Computed values

[PBEsol] monoclinic MgScGaSnN4 [Pm], at a (100) biaxial strain of +3.6%, indices referred to the ordered structure's axes: computed widest gap near the Fermi level = 1.028 eV, computed gap between filled and empty levels = 1.028 eV